Calculated properties

crystal	space group	system	theory	remark	result
aqueous C6H8N3O2⁻	-	singlet, protonated at ring N; ligand, in any protonation state: L-histidinate	B3LYP-D4/C-PCM with no outer waters	-	harmonic frequency of the highest-energy normal mode 3564 cm⁻¹
Au₂YSi₂	I4/mmm	-	r2SCAN + Boltzmann transport	this method missed its lab check	electron-phonon resistivity at 673 K along [100] 42.9 μΩ cm; ρ_ph along the c axis at 673 K 40.7 μΩ cm; direction-averaged phonon-limited resistivity at 673 K 42.1 μΩ cm